Calculated properties

When V2O3 (R-3c) is measured, the density is 4.87 g/cm³ (corundum, given as specific gravity) and the cohesive energy is 6.21 eV per atom (heats of formation). r²SCAN predicts that corundum-type vanadium sesquioxide (space group R-3c, #167) has a density ρ of 5.02 g/cm^3, a decomposition energy (negative if stable) of -38 meV/atom and an E_coh per atom of 6.21 eV atom⁻¹.
r2SCAN+rVV10 gives Ag3TaTe4 (space group P-43m, #215) a density ρ of 6.57 g/cm^3, a decomposition energy (negative if stable) of 0 meV/atom and an E_coh per atom of 3.70 eV atom⁻¹.
r²SCAN predicts that HfZr2Si2 (space group P4/mbm) has a density ρ of 7.50 g/cm^3, a decomposition energy (negative if stable) of -9 meV/atom, an E_coh per atom of 6.34 eV atom⁻¹ and a DOS at the Fermi level of 0.72 per eV per atom.
r²SCAN predicts that K3VO4 (space group I-42m) has a density ρ of 2.40 g/cm^3, a decomposition energy (negative if stable) of 71 meV/atom and an E_coh per atom of 4.62 eV atom⁻¹.
r²SCAN gives Hf2ZrN (space group Cmmm) a density ρ of 10.87 g/cm^3, a decomposition energy (negative if stable) of 6 meV/atom, an E_coh per atom of 6.84 eV atom⁻¹ and a DOS at the Fermi level of 0.40 per eV per atom.
r²SCAN gives NaAgGa2O4 (space group P21, #4) a density ρ of 5.19 g/cm^3, a decomposition energy (negative if stable) of 43 meV/atom and an E_coh per atom of 4.32 eV atom⁻¹.
Measurements on ZrTe3 (P21/m) find a density of 6970 kg/m³. rev-vdW-DF2 gives ZrTe3 (space group P21/m) a density ρ of 6.77 g/cm^3, a decomposition energy (negative if stable) of -29 meV/atom and a DOS at the Fermi level of 0.32 per eV per atom.
r²SCAN gives MnPdO4 (space group P21/c) a density ρ of 6.36 g/cm^3, a decomposition energy (negative if stable) of 22 meV/atom and an E_coh per atom of 4.32 eV atom⁻¹.
r2SCAN+rVV10 predicts that Y5SiTe4 (space group I4/m, #87) has a density ρ of 5.76 g/cm^3, a decomposition energy (negative if stable) of 17 meV/atom, an E_coh per atom of 5.15 eV atom⁻¹ and a DOS at the Fermi level of 0.48 per eV per atom.
r2SCAN+U predicts that CuAu2RuO4 (space group P2/m, #10) has a density ρ of 10.24 g/cm^3, a decomposition energy (negative if stable) of 43 meV/atom and a DOS at the Fermi level of 0.10 per eV per atom.
r2SCAN+rVV10 gives ordered Sn0.5Si0.5Te (space group Pm, #6) a density ρ of 5.66 g/cm^3, a decomposition energy (negative if stable) of 215 meV/atom and an E_coh per atom of 3.30 eV atom⁻¹.
r²SCAN gives Zr2PbN (space group P63/mmc, #194) a density ρ of 9.36 g/cm^3, a decomposition energy (negative if stable) of 44 meV/atom, an E_coh per atom of 5.84 eV atom⁻¹ and a DOS at the Fermi level of 0.46 per eV per atom.